crystal & symmetry & method & result \\
\hline
ZnAl$_{4}$As$_{4}$Se & R3m & HSE06 hybrid DFT & C33 143.6 GPa; C44 36.04 GPa; Poisson's ratio (Voigt–Reuss–Hill average) 0.262; speed of sound (longitudinal, polycrystalline) 5.648 km/s; polycrystalline shear wave velocity 3.208 km/s; Debye characteristic temperature from elastic data 373.4 K \\
Cs3H2F & P-3m1 & evGW0@r²SCAN & calculated smallest valence-to-conduction band gap at the same k-point 5.657 eV; median energy of optical excitations 14.07 eV \\